a collision-limit estimate on PBE0-D3(BJ) predicts that the gas-phase reaction SnBr4 → SnBr3 + Br (remark: not checked against measurements) has a log10 of the upper limit to the high-pressure-limit rate constant (s⁻¹) at 200 °C of -13.4, a log10 of the upper limit to the high-pressure-limit rate constant (s⁻¹) at 300 °C of -8.0 and a log10 of the upper limit to the high-pressure-limit rate constant (s⁻¹) at 400 °C of -4.1.
r2SCAN-D4//ωB97X-D3(BJ) gives the gas-phase reaction e + AsO → As⁺ + O + 2e (remark: not checked against measurements; an atom's spin-orbit lowering may be too small) a thermochemical threshold at 0 K of 14.93 eV.
HSE predicts that one added water molecule (whole or as two hydroxyls) in amorphous Ga-Zn oxide (Ga:Zn = 5:1) (at a site beside a void where it rests at charge 0 as two hydroxyls, with O bonded to Ga at 1.90 Å, Ga at 1.93 Å, Zn at 2.18 Å, and O bonded to Ga at 1.89 Å) (remark: a learned potential made the glass; not checked against measurements, and a related check on crystals missed; one site in one model; includes a lasting rearrangement of the glass) has a total energy of the two-hydroxyl configuration minus that of the molecular configuration of -0.03 eV.
PBEsol (partly with r2SCAN force constants) + T-matrix and Boltzmann transport predicts that a Ce-on-Al substitution (CeAl) in sapphire (Al₂O₃) (charge +1, no free-carrier scattering, 1e20 defects/cm³, 300 K, relaxation-time approximation) (remark: the same calculation in r2SCAN missed its lab check on dopants that give free carriers; the defect's scattering is probably a little low; may not be converged in the phonon mesh) has a cut-off frequency below which phonon modes account for 50% of the lattice heat conduction of 5.1 THz and a MFP below which phonons contribute 50% of the lattice thermal conductivity of 28 nm.
HSE06-D3(BJ)//r2SCAN+rVV10 predicts that the reaction O-H* + Ru(C6H6)(chd) → O-Ru(C6H6)(chd·H)* (Ru(C6H6)(chd) = (benzene)(1,3-cyclohexadiene)ruthenium) at a full inhibitor layer of acetic acid (bound by AcOH + OH* → C2H3O2* + H2O; 3.4 per nm²), less one molecule per cell, on amorphous SiO2 with 4.1 OH per nm² (1.45 nm² cell) (remark: not checked against measurements; a spectator ligand has slipped on or left its metal; an unconfirmed saddle; one patch of a glass that a learned potential made; the slab has a lower form) has an ETS relative to the separated reactants of 1.00 eV, a transition-state energy relative to the adsorbed state of 1.80 eV and a transition-state energy difference between the inhibited and uninhibited surfaces (inhibited − uninhibited, each at its best site) of 1.33 eV.
ωB97M(2)//PBE0-D3(BJ) gives the gas-phase reaction Rh(C5Me5)(CO)2 → Rh(C5Me5)(CO) + CO (remark: not checked against measurements; a ground state's spin is unsure) a ΔH_diss(298 K) of the bond of 231.4 kJ/mol.
r²SCAN gives polar orthorhombic (Pca21) Hf0.5Zr0.5O2 with Al on 18.8% of the cation sites and compensating vacancies on 4.69% of the O sites (stress-free, one quasi-random Hf13Zr13Al6O61 cell) (remark: not checked against measurements) a bulk modulus K (VRH) of 164 GPa and a shear modulus (Voigt–Reuss–Hill average) of 87 GPa.
binary-encounter-Bethe (BEB) theory on Hartree-Fock orbitals with an ωB97M-V threshold predicts that gaseous SiCl2(OH)2 (name: dichlorodihydroxysilane) (remark: not checked against measurements) has a 100 eV total electron ionisation (EI) cross-section of 11.2 Å², a 200 eV total electron ionisation (EI) cross-section of 9.11 Å², a 500 eV total electron ionisation (EI) cross-section of 5.44 Å² and a 1000 eV total electron ionisation (EI) cross-section of 3.32 Å².